Relaxed structures from a DFT study of S on C's site at the threading edge (a-type) dislocation in SiC (P63mc)

They can include metastable forms and reference structures, such as a clean host or a free molecule. Learned potentials proposed many of the starting structures, and made any amorphous part.

The defect in the dipole's cell (C239SSi240), relaxed in r2SCAN:
480
Lattice="13.9724 -16.1839 0.0157 16.7774 16.1839 -0.0009 0 0 10.0766" pbc="T T T"
Si 19.745 -5.735 0.013
Si 3.006 -3.278 0.006
Si 8.897 -3.33 0.01
Si 11.844 -3.197 0.009
Si 9.937 -0.52 0.007
Si 12.949 -0.442 0.007
Si 16.005 -0.382 0.011
Si 26.52 -0.4 0.017
Si 23.376 -0.282 0.018
Si 4.055 2.109 0.012
Si 7.65 2.102 0.023
Si 9.01 4.918 0.001
Si 21.188 5.177 0.009
Si 16.813 13.04 0
Si 4.799 -0.778 0.078
Si 7.102 -0.801 0.111
Si 19.128 -0.256 0.091
C 5.952 -3.48 1.849
C 19.754 2.522 1.847
C 14.857 -13.966 1.9
C 13.504 -11.273 1.898
C 16.636 -11.31 1.908
C 10.44 -11.246 1.889
C 9 -8.595 1.883
C 12.04 -8.603 1.893
C 15.118 -8.588 1.9
C 18.235 -8.558 1.906
C 21.332 -8.527 1.909
C 7.48 -6.014 1.877
C 10.499 -5.961 1.888
C 13.524 -5.905 1.896
C 16.609 -5.846 1.9
C 19.755 -5.705 1.911
C 22.886 -5.718 1.908
C 8.895 -3.36 1.886
C 3.018 -3.274 1.887
C 11.84 -3.222 1.897
C 14.868 -3.169 1.899
C 17.989 -3.057 1.907
C 24.621 -3.07 1.906
C 21.363 -2.827 1.891
C 7.273 -0.751 1.941
C 4.666 -0.691 1.926
C 1.837 -0.496 1.875
C 10.013 -0.54 1.886
C 12.94 -0.454 1.89
C 15.922 -0.4 1.893
C 26.564 -0.411 1.903
C 29.604 -0.445 1.898
C 23.526 -0.308 1.904
C 18.859 -0.168 1.903
C 4.118 2.093 1.897
C 7.513 2.063 1.905
C 10.774 2.221 1.894
C 13.873 2.3 1.883
C 25.524 2.318 1.88
C 28.533 2.254 1.893
C 16.846 2.393 1.864
C 22.612 2.482 1.862
C 5.824 4.821 1.893
C 8.978 4.896 1.901
C 12.101 4.981 1.891
C 15.158 5.035 1.881
C 24.201 5.026 1.878
C 18.167 5.085 1.874
C 21.186 5.114 1.879
C 22.723 7.638 1.877
C 10.465 7.687 1.892
C 13.563 7.7 1.886
C 16.615 7.707 1.881
C 19.652 7.679 1.878
C 21.198 10.206 1.874
C 18.177 10.321 1.882
C 12.055 10.391 1.887
C 15.139 10.372 1.885
C 16.819 13.026 1.887
C 13.768 13.061 1.888
Si 21.688 -0.831 2.348
Si 13.226 -14.86 2.526
Si 11.93 -12.157 2.525
Si 15.026 -12.182 2.524
Si 10.503 -9.488 2.524
Si 13.567 -9.492 2.526
Si 16.673 -9.491 2.526
Si 19.79 -9.502 2.525
Si 8.998 -6.861 2.524
Si 5.944 -6.83 2.522
Si 12.025 -6.836 2.525
Si 15.088 -6.786 2.525
Si 18.208 -6.703 2.526
Si 21.32 -6.659 2.527
Si 4.445 -4.26 2.515
Si 7.448 -4.299 2.517
Si 10.411 -4.21 2.523
Si 13.398 -4.12 2.525
Si 16.49 -4.037 2.525
Si 26.138 -4.006 2.53
Si 22.942 -3.862 2.521
Si 19.701 -3.806 2.526
Si 5.963 -1.783 2.512
Si 8.71 -1.613 2.523
Si 3.186 -1.513 2.533
Si 11.548 -1.436 2.521
Si 14.52 -1.377 2.515
Si 17.598 -1.258 2.508
Si 24.94 -1.295 2.518
Si 28.023 -1.347 2.528
Si 5.738 0.956 2.468
Si 9.287 1.186 2.505
Si 2.383 1.251 2.505
Si 12.433 1.323 2.513
Si 15.465 1.385 2.508
Si 26.948 1.363 2.524
Si 18.389 1.508 2.482
Si 23.967 1.467 2.504
Si 4.217 3.912 2.5
Si 7.424 3.899 2.501
Si 10.593 4.025 2.51
Si 13.682 4.09 2.513
Si 16.7 4.149 2.507
Si 25.661 4.084 2.519
Si 19.693 4.235 2.519
Si 22.664 4.203 2.524
Si 8.927 6.733 2.515
Si 12.034 6.784 2.516
Si 15.102 6.805 2.516
Si 18.134 6.821 2.517
Si 21.181 6.827 2.522
Si 24.235 6.758 2.521
Si 19.665 9.401 2.52
Si 10.472 9.513 2.514
Si 13.587 9.483 2.516
Si 16.641 9.461 2.518
Si 15.26 12.142 2.517
Si 18.267 12.069 2.521
Si 17.07 14.801 2.515
Si 21.157 1.571 2.568
C 5.95 -1.87 4.329
C 13.271 -14.865 4.426
C 11.951 -12.166 4.421
C 15.042 -12.187 4.424
C 10.512 -9.495 4.415
C 13.575 -9.499 4.422
C 16.676 -9.497 4.428
C 19.791 -9.519 4.435
C 9.001 -6.87 4.406
C 5.942 -6.835 4.402
C 12.024 -6.848 4.416
C 15.084 -6.794 4.426
C 18.203 -6.726 4.434
C 21.321 -6.683 4.436
C 4.439 -4.286 4.388
C 7.45 -4.329 4.392
C 10.408 -4.236 4.406
C 13.377 -4.135 4.42
C 16.472 -4.049 4.43
C 26.154 -4.009 4.432
C 19.694 -3.869 4.441
C 22.964 -3.934 4.441
C 8.74 -1.692 4.402
C 3.229 -1.534 4.407
C 11.512 -1.464 4.416
C 14.479 -1.402 4.413
C 28.067 -1.36 4.424
C 17.546 -1.304 4.406
C 24.973 -1.307 4.418
C 5.669 1.047 4.415
C 9.258 1.182 4.423
C 2.417 1.255 4.416
C 12.378 1.311 4.419
C 15.405 1.374 4.413
C 26.99 1.356 4.421
C 24.014 1.477 4.404
C 18.312 1.574 4.391
C 21.146 1.685 4.364
C 4.219 3.921 4.411
C 7.413 3.871 4.415
C 10.577 4.011 4.415
C 13.659 4.076 4.413
C 25.68 4.079 4.414
C 16.673 4.154 4.405
C 22.684 4.225 4.402
C 19.662 4.269 4.398
C 8.922 6.714 4.418
C 12.028 6.771 4.416
C 15.092 6.802 4.41
C 18.12 6.83 4.402
C 21.179 6.832 4.399
C 24.242 6.764 4.406
C 19.661 9.396 4.398
C 10.482 9.489 4.42
C 13.591 9.479 4.414
C 16.644 9.46 4.406
C 15.281 12.135 4.41
C 18.283 12.062 4.4
C 17.118 14.785 4.411
S 21.513 -1.013 4.552
Si 14.887 -13.972 5.048
Si 10.453 -11.251 5.046
Si 13.517 -11.28 5.044
Si 16.64 -11.318 5.04
Si 9.002 -8.6 5.044
Si 12.042 -8.611 5.045
Si 15.117 -8.595 5.044
Si 18.231 -8.579 5.046
Si 21.331 -8.551 5.047
Si 7.477 -6.033 5.042
Si 10.493 -5.977 5.044
Si 13.513 -5.915 5.045
Si 16.598 -5.854 5.047
Si 19.739 -5.763 5.046
Si 22.907 -5.774 5.049
Si 5.948 -3.526 5.047
Si 8.887 -3.418 5.049
Si 3.044 -3.289 5.035
Si 11.811 -3.239 5.043
Si 14.834 -3.175 5.043
Si 4.784 -0.708 5.002
Si 12.884 -0.468 5.047
Si 15.864 -0.391 5.046
Si 18.723 -0.08 5.044
Si 7.501 2.018 5.038
Si 4.116 2.107 5.022
Si 10.748 2.211 5.039
Si 28.567 2.247 5.049
Si 13.836 2.284 5.041
Si 16.8 2.401 5.046
Si 19.745 2.531 5.023
Si 22.588 2.479 5.023
Si 5.822 4.805 5.031
Si 8.969 4.867 5.028
Si 12.091 4.964 5.033
Si 15.144 5.027 5.036
Si 24.206 5.03 5.043
Si 18.151 5.093 5.036
Si 21.179 5.106 5.028
Si 22.719 7.631 5.039
Si 10.47 7.661 5.033
Si 13.564 7.691 5.035
Si 16.613 7.706 5.036
Si 19.649 7.673 5.036
Si 21.195 10.193 5.039
Si 18.186 10.315 5.035
Si 12.068 10.383 5.036
Si 15.152 10.367 5.036
Si 16.851 13.018 5.036
Si 13.802 13.056 5.035
Si 17.959 -3.061 5.053
Si 21.358 -3.132 5.1
Si 24.645 -3.077 5.057
Si 7.254 -1.014 5.097
Si 9.95 -0.559 5.065
Si 1.916 -0.506 5.057
Si 29.667 -0.451 5.055
Si 26.631 -0.406 5.052
Si 23.683 -0.203 5.09
Si 25.554 2.325 5.052
C 14.873 -13.966 6.942
C 13.51 -11.268 6.934
C 16.632 -11.307 6.936
C 10.448 -11.241 6.931
C 9.008 -8.577 6.924
C 12.042 -8.593 6.931
C 15.116 -8.586 6.937
C 18.233 -8.576 6.945
C 21.333 -8.545 6.947
C 7.483 -6 6.917
C 10.492 -5.944 6.926
C 13.518 -5.896 6.934
C 16.608 -5.849 6.943
C 19.746 -5.746 6.948
C 5.949 -3.501 6.908
C 3.038 -3.284 6.904
C 8.864 -3.349 6.915
C 11.808 -3.216 6.927
C 14.85 -3.163 6.934
C 17.988 -3.073 6.944
C 24.604 -3.062 6.947
C 5.127 -0.786 6.876
C 6.765 -0.808 6.891
C 2.038 -0.511 6.939
C 9.796 -0.545 6.942
C 12.858 -0.462 6.933
C 29.687 -0.45 6.942
C 15.894 -0.409 6.927
C 26.614 -0.413 6.939
C 18.933 -0.309 6.87
C 23.575 -0.32 6.927
C 4.112 2.113 6.926
C 7.584 2.092 6.936
C 10.791 2.233 6.934
C 13.87 2.296 6.931
C 25.534 2.314 6.935
C 28.553 2.252 6.937
C 16.86 2.367 6.927
C 22.639 2.549 6.894
C 19.744 2.571 6.897
C 5.832 4.799 6.932
C 8.994 4.904 6.923
C 12.108 4.988 6.926
C 15.163 5.034 6.923
C 18.16 5.112 6.915
C 24.214 5.059 6.92
C 21.184 5.167 6.899
C 10.47 7.685 6.929
C 13.566 7.706 6.926
C 16.614 7.722 6.919
C 19.648 7.704 6.912
C 22.725 7.667 6.915
C 21.195 10.218 6.912
C 18.181 10.333 6.915
C 12.054 10.399 6.93
C 15.146 10.384 6.923
C 16.848 13.03 6.919
C 13.782 13.067 6.924
C 22.881 -5.736 6.951
C 21.307 -2.905 6.97
Si 4.575 -2.497 7.546
Si 20.11 0.887 7.545
Si 22.332 0.858 7.547
Si 16.528 -13.11 7.57
Si 13.367 -13.045 7.569
Si 11.996 -10.364 7.566
Si 15.086 -10.388 7.565
Si 18.23 -10.43 7.567
Si 8.968 -10.311 7.566
Si 7.488 -7.715 7.563
Si 10.522 -7.7 7.565
Si 13.567 -7.687 7.565
Si 16.659 -7.67 7.566
Si 19.773 -7.613 7.57
Si 22.878 -7.589 7.572
Si 5.954 -5.186 7.563
Si 8.959 -5.095 7.568
Si 11.963 -5.001 7.564
Si 15.017 -4.962 7.565
Si 18.125 -4.887 7.567
Si 24.491 -4.866 7.57
Si 21.308 -4.793 7.589
Si 7.336 -2.545 7.57
Si 10.239 -2.327 7.565
Si 13.247 -2.252 7.563
Si 16.314 -2.193 7.565
Si 26.265 -2.188 7.57
Si 19.486 -2.064 7.557
Si 23.085 -2.084 7.567
Si 3.757 0.34 7.567
Si 8.081 0.338 7.586
Si 0.568 0.447 7.561
Si 11.224 0.456 7.569
Si 14.281 0.518 7.568
Si 28.225 0.486 7.573
Si 17.279 0.606 7.566
Si 25.19 0.559 7.583
Si 5.842 2.928 7.569
Si 9.124 3.095 7.558
Si 12.276 3.195 7.56
Si 27.087 3.183 7.57
Si 15.317 3.259 7.564
Si 24.133 3.331 7.562
Si 18.257 3.381 7.558
Si 21.195 3.472 7.55
Si 7.389 5.776 7.554
Si 10.521 5.864 7.554
Si 13.615 5.918 7.556
Si 16.645 5.969 7.558
Si 19.661 5.986 7.558
Si 22.715 5.952 7.561
Si 21.189 8.505 7.559
Si 12.022 8.598 7.555
Si 15.1 8.611 7.556
Si 18.144 8.587 7.556
Si 19.727 11.154 7.556
Si 13.637 11.286 7.555
Si 16.705 11.26 7.555
Si 18.424 13.899 7.555
Si 15.385 13.96 7.554
C 8.958 -10.308 9.447
C 7.492 -7.7 9.443
C 5.959 -5.154 9.435
C 4.518 -2.482 9.428
C 7.393 -2.503 9.437
C 3.566 0.369 9.435
C 8.276 0.378 9.443
C 17.43 0.609 9.438
C 22.045 0.847 9.438
C 20.404 0.867 9.433
C 15.359 3.275 9.443
C 24.104 3.325 9.432
C 18.298 3.381 9.424
C 21.204 3.515 9.417
C 16.658 5.974 9.443
C 19.666 6.003 9.436
C 22.721 5.968 9.438
C 21.194 8.518 9.44
C 15.098 8.618 9.449
C 18.14 8.596 9.443
C 19.713 11.161 9.445
C 16.688 11.271 9.449
C 18.373 13.912 9.446
C 15.335 13.969 9.449
C 14.44 -15.724 9.46
C 16.499 -13.099 9.472
C 13.33 -13.035 9.463
C 11.984 -10.356 9.457
C 15.077 -10.38 9.466
C 18.231 -10.428 9.474
C 10.524 -7.692 9.453
C 13.57 -7.676 9.461
C 16.665 -7.662 9.468
C 19.774 -7.596 9.476
C 22.876 -7.574 9.475
C 8.976 -5.076 9.45
C 11.98 -4.984 9.459
C 15.036 -4.948 9.462
C 18.141 -4.872 9.469
C 24.476 -4.853 9.47
C 21.308 -4.768 9.486
C 10.29 -2.302 9.454
C 13.299 -2.235 9.46
C 16.372 -2.181 9.465
C 26.213 -2.181 9.469
C 19.557 -2.056 9.476
C 23.029 -2.075 9.466
C 11.332 0.479 9.45
C 14.375 0.535 9.454
C 28.138 0.493 9.463
C 25.055 0.561 9.465
C 5.846 2.89 9.467
C 9.156 3.114 9.465
C 12.315 3.214 9.456
C 27.05 3.192 9.452
C 7.39 5.783 9.461
C 10.531 5.879 9.458
C 13.628 5.931 9.45
C 12.019 8.609 9.453
C 13.618 11.295 9.451
Si 14.824 -13.96 10.087
Si 13.49 -11.261 10.085
Si 16.616 -11.301 10.087
Si 10.427 -11.231 10.083
Si 8.998 -8.572 10.082
Si 12.037 -8.586 10.083
Si 15.113 -8.577 10.083
Si 18.233 -8.568 10.085
Si 21.332 -8.534 10.088
Si 7.482 -5.98 10.082
Si 10.5 -5.937 10.083
Si 13.528 -5.883 10.082
Si 16.617 -5.835 10.082
Si 22.879 -5.726 10.088
Si 5.949 -3.439 10.064
Si 14.887 -3.144 10.084
Si 18.023 -3.046 10.084
Si 24.577 -3.046 10.084
Si 21.301 -2.886 10.069
Si 1.907 -0.499 10.069
Si 29.605 -0.44 10.089
Si 10.848 2.246 10.079
Si 13.93 2.311 10.075
Si 25.479 2.329 10.08
Si 28.503 2.261 10.085
Si 16.929 2.377 10.066
Si 19.819 2.549 10.069
Si 22.573 2.53 10.079
Si 5.832 4.799 10.071
Si 12.13 5 10.075
Si 15.186 5.043 10.073
Si 18.188 5.107 10.076
Si 24.191 5.052 10.08
Si 10.476 7.696 10.073
Si 13.572 7.713 10.073
Si 16.621 7.722 10.076
Si 19.653 7.713 10.078
Si 22.727 7.674 10.079
Si 21.2 10.237 10.078
Si 18.173 10.335 10.077
Si 12.047 10.408 10.071
Si 15.137 10.389 10.074
Si 13.751 13.077 10.074

The defect in the dipole's cell (C239SSi240, charge +2), relaxed in r2SCAN:
480
Lattice="13.9724 -16.1839 0.0157 16.7774 16.1839 -0.0009 0 0 10.0766" pbc="T T T"
Si 3.004 -3.27 0.005
Si 8.902 -3.327 0.009
Si 11.852 -3.199 0.008
Si 9.951 -0.524 0.007
Si 12.97 -0.451 0.007
Si 16.031 -0.398 0.012
Si 26.489 -0.404 0.015
Si 19.176 -0.272 0.024
Si 4.05 2.104 0.012
Si 7.657 2.095 0.025
Si 10.861 2.239 0.005
Si 9.017 4.907 0.003
Si 4.802 -0.774 0.077
Si 7.111 -0.8 0.111
C 5.955 -3.472 1.848
C 19.731 2.596 1.827
C 22.642 2.553 1.83
C 14.841 -13.969 1.9
C 13.498 -11.276 1.898
C 16.63 -11.32 1.908
C 10.435 -11.243 1.888
C 9.008 -8.579 1.88
C 12.042 -8.602 1.892
C 15.117 -8.595 1.901
C 18.232 -8.579 1.906
C 21.333 -8.547 1.909
C 7.484 -6.003 1.875
C 10.507 -5.954 1.886
C 13.532 -5.905 1.895
C 16.614 -5.858 1.899
C 19.749 -5.749 1.908
C 22.877 -5.739 1.906
C 8.906 -3.357 1.885
C 3.014 -3.265 1.886
C 11.856 -3.221 1.896
C 14.89 -3.171 1.898
C 18.014 -3.083 1.901
C 24.578 -3.067 1.901
C 21.314 -2.913 1.888
C 7.291 -0.752 1.939
C 4.67 -0.685 1.926
C 1.824 -0.495 1.876
C 10.042 -0.543 1.887
C 12.996 -0.46 1.894
C 16.036 -0.404 1.902
C 26.479 -0.408 1.906
C 29.566 -0.444 1.9
C 23.312 -0.291 1.913
C 19.114 -0.225 1.897
C 4.11 2.092 1.897
C 7.519 2.058 1.905
C 10.795 2.213 1.896
C 13.906 2.292 1.888
C 25.493 2.318 1.879
C 28.51 2.252 1.893
C 16.895 2.369 1.87
C 5.824 4.808 1.895
C 8.986 4.884 1.903
C 12.112 4.973 1.893
C 15.171 5.028 1.884
C 18.155 5.117 1.869
C 21.186 5.148 1.875
C 24.216 5.059 1.87
C 10.467 7.677 1.894
C 13.563 7.699 1.887
C 16.607 7.722 1.88
C 19.648 7.698 1.876
C 22.726 7.658 1.875
C 21.196 10.22 1.872
C 18.17 10.333 1.881
C 12.043 10.394 1.887
C 15.128 10.381 1.884
C 16.805 13.033 1.886
C 13.743 13.066 1.886
Si 21.437 -1.051 2.371
Si 13.209 -14.86 2.527
Si 11.924 -12.157 2.525
Si 15.019 -12.188 2.525
Si 10.505 -9.481 2.524
Si 13.565 -9.496 2.526
Si 16.667 -9.506 2.527
Si 19.789 -9.522 2.526
Si 5.947 -6.808 2.52
Si 9.004 -6.846 2.522
Si 12.028 -6.834 2.525
Si 15.087 -6.796 2.525
Si 18.2 -6.738 2.526
Si 21.317 -6.694 2.528
Si 7.453 -4.288 2.515
Si 4.445 -4.246 2.514
Si 10.42 -4.205 2.522
Si 13.407 -4.121 2.525
Si 16.493 -4.056 2.524
Si 26.121 -4.001 2.529
Si 19.682 -3.896 2.523
Si 22.932 -3.905 2.523
Si 5.973 -1.774 2.511
Si 8.727 -1.613 2.523
Si 3.183 -1.506 2.533
Si 11.581 -1.438 2.522
Si 14.583 -1.385 2.52
Si 17.709 -1.301 2.512
Si 24.829 -1.295 2.521
Si 27.973 -1.345 2.529
Si 5.728 0.964 2.47
Si 9.299 1.179 2.507
Si 2.371 1.251 2.506
Si 12.456 1.317 2.516
Si 15.497 1.38 2.514
Si 26.924 1.366 2.523
Si 18.452 1.505 2.495
Si 23.931 1.475 2.51
Si 4.213 3.905 2.502
Si 7.428 3.89 2.502
Si 10.603 4.016 2.513
Si 13.692 4.086 2.516
Si 25.659 4.094 2.519
Si 16.714 4.152 2.511
Si 19.675 4.314 2.518
Si 22.686 4.284 2.521
Si 8.931 6.717 2.516
Si 12.037 6.778 2.517
Si 15.104 6.808 2.517
Si 24.244 6.792 2.519
Si 18.126 6.853 2.517
Si 21.182 6.866 2.519
Si 19.661 9.423 2.519
Si 10.472 9.499 2.514
Si 13.582 9.486 2.516
Si 16.634 9.477 2.518
Si 18.26 12.082 2.52
Si 15.246 12.151 2.516
Si 17.049 14.805 2.516
Si 21.174 1.937 2.617
C 5.954 -1.862 4.327
C 21.183 1.762 4.334
C 13.258 -14.866 4.426
C 11.945 -12.165 4.421
C 15.036 -12.191 4.424
C 10.511 -9.49 4.414
C 13.573 -9.502 4.422
C 16.673 -9.508 4.429
C 19.791 -9.533 4.435
C 9.005 -6.859 4.404
C 5.942 -6.82 4.399
C 12.027 -6.847 4.415
C 15.084 -6.803 4.425
C 18.199 -6.748 4.433
C 21.318 -6.704 4.436
C 4.438 -4.275 4.386
C 7.453 -4.32 4.39
C 10.416 -4.232 4.405
C 13.387 -4.137 4.419
C 16.48 -4.064 4.429
C 26.132 -4.005 4.431
C 19.683 -3.913 4.438
C 22.934 -3.928 4.439
C 8.751 -1.69 4.402
C 3.227 -1.527 4.407
C 11.531 -1.466 4.416
C 14.511 -1.411 4.415
C 28.039 -1.359 4.422
C 17.61 -1.339 4.399
C 24.92 -1.311 4.411
C 5.666 1.052 4.416
C 9.271 1.178 4.424
C 2.409 1.256 4.417
C 12.401 1.305 4.42
C 15.435 1.368 4.415
C 26.977 1.357 4.418
C 18.361 1.524 4.399
C 24.009 1.485 4.403
C 4.216 3.916 4.412
C 7.418 3.864 4.416
C 10.587 4.004 4.417
C 13.671 4.071 4.416
C 16.692 4.14 4.409
C 25.677 4.087 4.414
C 19.665 4.28 4.396
C 22.694 4.259 4.397
C 8.925 6.702 4.419
C 12.031 6.767 4.417
C 15.097 6.798 4.411
C 18.12 6.839 4.4
C 24.245 6.784 4.403
C 21.178 6.85 4.395
C 19.657 9.409 4.396
C 10.473 9.487 4.419
C 13.585 9.479 4.414
C 16.638 9.468 4.405
C 15.266 12.141 4.409
C 18.276 12.071 4.399
C 17.104 14.789 4.41
S 21.382 -0.998 4.558
Si 14.881 -13.973 5.049
Si 13.516 -11.282 5.045
Si 16.636 -11.327 5.042
Si 10.457 -11.243 5.046
Si 9.009 -8.584 5.043
Si 12.045 -8.609 5.044
Si 15.116 -8.605 5.045
Si 18.228 -8.601 5.047
Si 21.331 -8.574 5.049
Si 7.48 -6.021 5.041
Si 10.498 -5.971 5.044
Si 13.516 -5.919 5.044
Si 16.598 -5.875 5.047
Si 19.734 -5.804 5.049
Si 5.949 -3.517 5.045
Si 8.893 -3.414 5.048
Si 3.041 -3.28 5.034
Si 11.82 -3.241 5.044
Si 14.845 -3.189 5.046
Si 4.786 -0.703 5.002
Si 7.503 2.013 5.04
Si 4.112 2.105 5.024
Si 10.758 2.206 5.041
Si 13.848 2.284 5.045
Si 28.564 2.25 5.05
Si 22.631 2.529 5.033
Si 19.749 2.552 5.035
Si 5.822 4.792 5.032
Si 8.973 4.855 5.029
Si 12.095 4.96 5.036
Si 15.15 5.024 5.039
Si 18.15 5.11 5.04
Si 21.183 5.135 5.028
Si 24.221 5.06 5.044
Si 10.467 7.652 5.034
Si 13.562 7.69 5.036
Si 16.609 7.716 5.037
Si 19.647 7.692 5.036
Si 22.722 7.652 5.038
Si 21.194 10.207 5.038
Si 18.181 10.327 5.035
Si 12.059 10.38 5.036
Si 15.145 10.373 5.036
Si 16.842 13.023 5.036
Si 13.786 13.057 5.036
Si 22.894 -5.79 5.051
Si 21.319 -3.158 5.105
Si 17.972 -3.107 5.056
Si 24.62 -3.084 5.058
Si 7.262 -1.014 5.097
Si 9.961 -0.56 5.065
Si 1.91 -0.503 5.057
Si 12.897 -0.471 5.05
Si 15.867 -0.39 5.054
Si 26.618 -0.399 5.053
Si 29.654 -0.448 5.055
Si 23.694 -0.181 5.107
Si 18.678 -0.114 5.13
Si 25.562 2.338 5.055
Si 16.821 2.39 5.053
C 14.865 -13.969 6.943
C 13.506 -11.271 6.935
C 16.628 -11.315 6.937
C 10.445 -11.238 6.93
C 9.01 -8.567 6.922
C 12.043 -8.593 6.931
C 15.116 -8.593 6.937
C 18.232 -8.592 6.945
C 21.334 -8.561 6.948
C 7.485 -5.991 6.915
C 10.497 -5.94 6.924
C 13.522 -5.9 6.934
C 16.611 -5.861 6.942
C 19.744 -5.768 6.948
C 5.951 -3.496 6.906
C 3.035 -3.277 6.903
C 8.869 -3.345 6.914
C 11.816 -3.218 6.927
C 14.861 -3.171 6.934
C 17.996 -3.09 6.944
C 24.585 -3.065 6.946
C 5.129 -0.783 6.876
C 6.769 -0.806 6.89
C 2.03 -0.51 6.939
C 9.81 -0.548 6.942
C 12.877 -0.468 6.935
C 29.67 -0.451 6.941
C 15.918 -0.416 6.934
C 26.59 -0.414 6.938
C 18.938 -0.317 6.914
C 23.55 -0.321 6.925
C 4.109 2.11 6.927
C 7.591 2.087 6.938
C 10.805 2.227 6.936
C 13.888 2.29 6.935
C 25.527 2.317 6.935
C 28.543 2.251 6.938
C 16.879 2.359 6.933
C 19.752 2.583 6.892
C 22.643 2.568 6.89
C 5.833 4.787 6.934
C 9 4.894 6.925
C 12.116 4.982 6.928
C 15.171 5.03 6.925
C 18.162 5.121 6.915
C 24.216 5.075 6.918
C 21.186 5.185 6.895
C 10.47 7.678 6.929
C 13.567 7.704 6.926
C 16.613 7.729 6.919
C 19.646 7.717 6.91
C 22.726 7.681 6.912
C 21.194 10.229 6.911
C 18.177 10.341 6.914
C 12.047 10.397 6.929
C 15.139 10.387 6.923
C 16.839 13.034 6.918
C 13.767 13.068 6.923
C 22.874 -5.746 6.95
C 21.292 -2.912 6.968
Si 4.576 -2.492 7.545
Si 20.116 0.904 7.539
Si 22.334 0.879 7.539
Si 21.201 3.498 7.542
Si 16.524 -13.117 7.571
Si 13.362 -13.047 7.57
Si 11.998 -10.362 7.566
Si 15.085 -10.395 7.566
Si 18.229 -10.447 7.569
Si 8.976 -10.296 7.564
Si 7.493 -7.702 7.561
Si 10.527 -7.694 7.564
Si 13.569 -7.691 7.565
Si 16.659 -7.686 7.567
Si 19.772 -7.64 7.571
Si 5.955 -5.177 7.562
Si 8.963 -5.089 7.567
Si 11.968 -5.002 7.563
Si 15.02 -4.974 7.565
Si 18.126 -4.912 7.566
Si 24.483 -4.875 7.569
Si 21.301 -4.822 7.586
Si 7.339 -2.543 7.569
Si 10.245 -2.328 7.565
Si 13.254 -2.259 7.563
Si 16.322 -2.211 7.564
Si 26.251 -2.191 7.569
Si 19.492 -2.096 7.557
Si 23.069 -2.095 7.562
Si 3.754 0.338 7.568
Si 8.089 0.335 7.588
Si 0.559 0.446 7.562
Si 11.235 0.451 7.572
Si 14.292 0.513 7.572
Si 28.213 0.486 7.574
Si 17.286 0.603 7.591
Si 25.179 0.564 7.589
Si 5.842 2.918 7.571
Si 9.131 3.086 7.56
Si 12.285 3.191 7.563
Si 27.087 3.189 7.571
Si 15.325 3.259 7.567
Si 18.259 3.396 7.556
Si 24.143 3.352 7.557
Si 7.391 5.759 7.556
Si 10.524 5.854 7.556
Si 13.618 5.917 7.558
Si 16.643 5.98 7.558
Si 19.661 6.006 7.556
Si 22.72 5.973 7.558
Si 21.189 8.52 7.557
Si 8.904 8.577 7.556
Si 12.02 8.593 7.555
Si 15.096 8.616 7.556
Si 18.14 8.6 7.555
Si 19.725 11.164 7.555
Si 13.629 11.286 7.554
Si 16.699 11.266 7.554
Si 18.419 13.903 7.555
Si 15.376 13.961 7.554
C 8.963 -10.295 9.444
C 7.495 -7.689 9.44
C 5.96 -5.148 9.433
C 8.981 -5.072 9.449
C 4.518 -2.477 9.428
C 7.398 -2.501 9.435
C 3.56 0.366 9.435
C 8.292 0.375 9.444
C 20.413 0.897 9.419
C 22.04 0.877 9.42
C 15.378 3.269 9.45
C 24.109 3.345 9.423
C 18.3 3.393 9.419
C 21.204 3.54 9.407
C 16.658 5.983 9.441
C 19.665 6.018 9.434
C 22.724 5.985 9.434
C 21.194 8.529 9.438
C 15.094 8.623 9.448
C 18.136 8.606 9.442
C 19.71 11.169 9.444
C 13.608 11.297 9.45
C 16.68 11.276 9.448
C 18.365 13.914 9.445
C 15.32 13.969 9.448
C 14.424 -15.727 9.461
C 16.491 -13.107 9.473
C 13.318 -13.039 9.464
C 11.982 -10.356 9.457
C 15.074 -10.387 9.467
C 18.23 -10.442 9.475
C 10.529 -7.687 9.451
C 13.572 -7.679 9.461
C 16.666 -7.673 9.468
C 19.774 -7.617 9.475
C 22.875 -7.588 9.476
C 11.988 -4.984 9.457
C 15.043 -4.956 9.462
C 18.145 -4.888 9.467
C 24.464 -4.857 9.468
C 21.302 -4.793 9.481
C 10.301 -2.303 9.453
C 13.314 -2.241 9.459
C 16.388 -2.192 9.464
C 26.191 -2.183 9.467
C 19.568 -2.074 9.465
C 22.999 -2.081 9.464
C 11.356 0.472 9.453
C 14.408 0.524 9.461
C 28.111 0.49 9.466
C 17.466 0.596 9.466
C 25.016 0.558 9.475
C 5.848 2.88 9.468
C 9.169 3.105 9.467
C 12.333 3.206 9.459
C 27.039 3.193 9.454
C 7.394 5.768 9.462
C 10.538 5.87 9.46
C 13.635 5.928 9.452
C 12.018 8.606 9.454
Si 21.293 -2.931 10.047
Si 19.821 2.579 10.042
Si 22.581 2.562 10.044
Si 14.814 -13.964 10.088
Si 13.486 -11.264 10.085
Si 16.612 -11.311 10.088
Si 10.426 -11.226 10.082
Si 9.004 -8.558 10.08
Si 12.038 -8.585 10.082
Si 15.111 -8.586 10.084
Si 18.23 -8.589 10.085
Si 21.333 -8.556 10.088
Si 7.485 -5.968 10.08
Si 10.505 -5.932 10.082
Si 13.53 -5.888 10.082
Si 16.616 -5.852 10.081
Si 19.741 -5.769 10.085
Si 22.879 -5.748 10.085
Si 5.951 -3.432 10.064
Si 14.894 -3.155 10.081
Si 18.027 -3.071 10.074
Si 24.56 -3.053 10.076
Si 1.898 -0.499 10.069
Si 29.587 -0.441 10.089
Si 23.318 -0.283 10.086
Si 13.945 2.306 10.079
Si 25.47 2.334 10.078
Si 28.493 2.26 10.085
Si 16.944 2.379 10.071
Si 5.833 4.784 10.072
Si 12.138 4.994 10.077
Si 15.193 5.045 10.075
Si 18.186 5.128 10.069
Si 24.199 5.077 10.071
Si 21.19 5.208 10.078
Si 10.479 7.685 10.074
Si 13.573 7.714 10.074
Si 16.618 7.735 10.074
Si 19.651 7.733 10.076
Si 22.73 7.695 10.076
Si 18.169 10.347 10.076
Si 21.199 10.25 10.077
Si 12.043 10.405 10.07
Si 15.131 10.395 10.073
Si 16.805 13.045 10.076
Si 13.738 13.078 10.071
